Computed values

At the mBEEF level, tetragonal LaIrPtSi2 (lanthanum iridium platinum silicide) (space group P4/nmm) shows an average DOS within approximately ±0.2 eV of the Fermi level of 0.306 states/eV per atom.
At the PBEsol level, the (100) surface of SrPdAuSn2 (space group P4/nmm) (4.7 Å film) (remark: doubtful) shows an average DOS within approximately ±0.2 eV of the Fermi level of 0.600 states/eV per atom.
At the PBEsol level, trigonal Pd2Ag7 intermetallic (space group P-31m) (remark: doubtful) shows an average DOS within approximately ±0.2 eV of the Fermi level of 0.343 states/eV per atom.
At the r2SCAN level, the (11-20) surface of Sc2ZrN3 (space group P-3m1) (9.5 Å film) shows an average DOS within approximately ±0.2 eV of the Fermi level of 0.277 states/eV per atom.
According to GAM, the (110) surface of MgTiAuAg (space group F-43m) (4.6 Å film) has an average DOS within approximately ±0.2 eV of the Fermi level of 1.078 states/eV per atom.
According to PBEsol, a (1 0 0) slab of tetragonal BaMgPtGe2 (barium magnesium platinum germanide) (space group I-4m2) (6.6 Å thick film) has an average DOS within approximately ±0.2 eV of the Fermi level of 0.581 states/eV per atom.
At the HSE06 level, tetragonal Y3PdAg2 intermetallic (space group P4/mmm) shows an average DOS within approximately ±0.2 eV of the Fermi level of 0.646 states/eV per atom.
At the LDA level, a film, in (110) orientation, of Zr2TiCu intermetallic (with a thickness of about 11 Å) shows an average DOS within approximately ±0.2 eV of the Fermi level of 1.313 states/eV per atom.
At the HSE06 level, monoclinic SnAsTe3 (space group P21/m) shows an average DOS within approximately ±0.2 eV of the Fermi level of 0.371 states/eV per atom.
According to LDA, a (1 0 0) slab of orthorhombic ZrNiGe (zirconium nickel germanide) (space group Pnma) (9.8 Å thick film) has an average DOS within approximately ±0.2 eV of the Fermi level of 0.636 states/eV per atom.
At the r2SCAN level, a (0 0 1) slab of orthorhombic Hf2ZnC (hafnium zinc carbide) (space group Cmcm) (6.7 Å thick film) shows an average DOS within approximately ±0.2 eV of the Fermi level of 0.435 states/eV per atom.
At the optPBE-vdW level, a (10-11) slab of rhombohedral Co4Pd intermetallic (space group R-3m) (4.4 Å thick film) shows an average DOS within approximately ±0.2 eV of the Fermi level of 1.093 states/eV per atom, a spin polarization near EF of -73.35 % and a max. atomic spin moment ms of 1.898 μ_B.